Computed values

Task: estimate the r2SCAN+U result for rhombohedral MnBi₂CaO₆ (R3).
Answer: vibrational free energy at 50 K 56 meV per atom, vibrational free energy at 100 K 54 meV per atom, vibrational free energy at 200 K 42 meV per atom, vibrational free energy at 298 K 21 meV per atom, vibrational free energy at 600 K -79 meV per atom and vibrational free energy at 1000 K -268 meV per atom

Q: What does r2SCAN+rVV10 give for tetragonal Bi₃Ba₅F (I4/mcm)?
A: The vibrational free energy at 50 K is 13 meV per atom, the vibrational free energy at 100 K is 3 meV per atom, the vibrational free energy at 200 K is -33 meV per atom, the vibrational free energy at 298 K is -81 meV per atom, the vibrational free energy at 600 K is -272 meV per atom and the vibrational free energy at 1000 K is -586 meV per atom.

Task: estimate the r²SCAN result for cubic Al₅AuS₈ (F4̄3m).
Answer: vibrational free energy at 50 K 49 meV per atom, vibrational free energy at 100 K 46 meV per atom, vibrational free energy at 200 K 34 meV per atom, vibrational free energy at 298 K 14 meV per atom, vibrational free energy at 600 K -90 meV per atom and vibrational free energy at 1000 K -286 meV per atom

Task: estimate the r²SCAN result for orthorhombic yttrium fluoride.
Answer: vibrational free energy at 50 K 51 meV per atom, vibrational free energy at 100 K 49 meV per atom, vibrational free energy at 200 K 39 meV per atom, vibrational free energy at 298 K 21 meV per atom, vibrational free energy at 600 K -77 meV per atom and vibrational free energy at 1000 K -263 meV per atom

Q: What does r2SCAN+U give for CrVAsO6 (P42nm)?
A: The vibrational free energy at 50 K is 82 meV per atom, the vibrational free energy at 100 K is 82 meV per atom, the vibrational free energy at 200 K is 77 meV per atom, the vibrational free energy at 298 K is 66 meV per atom, the vibrational free energy at 600 K is 1 meV per atom and the vibrational free energy at 1000 K is -139 meV per atom.

Q: What does r2SCAN+rVV10 give for tetragonal TlCl₂ (I4₁/a)?
A: The vibrational free energy at 50 K is 19 meV per atom, the vibrational free energy at 100 K is 9 meV per atom, the vibrational free energy at 200 K is -24 meV per atom, the vibrational free energy at 298 K is -69 meV per atom, the vibrational free energy at 600 K is -249 meV per atom and the vibrational free energy at 1000 K is -548 meV per atom.

Q: What does r2SCAN+rVV10 give for HfTiS4 (P2/m)?
A: The vibrational free energy at 50 K is 41 meV per atom, the vibrational free energy at 100 K is 38 meV per atom, the vibrational free energy at 200 K is 23 meV per atom, the vibrational free energy at 298 K is -2 meV per atom, the vibrational free energy at 600 K is -118 meV per atom and the vibrational free energy at 1000 K is -331 meV per atom.

Q: What does r²SCAN give for rhombohedral SrTi₄As₆O₂₄ (R3̄)?
A: The vibrational free energy at 50 K is 76 meV per atom, the vibrational free energy at 100 K is 75 meV per atom, the vibrational free energy at 200 K is 65 meV per atom, the vibrational free energy at 298 K is 49 meV per atom, the vibrational free energy at 600 K is -34 meV per atom and the vibrational free energy at 1000 K is -198 meV per atom.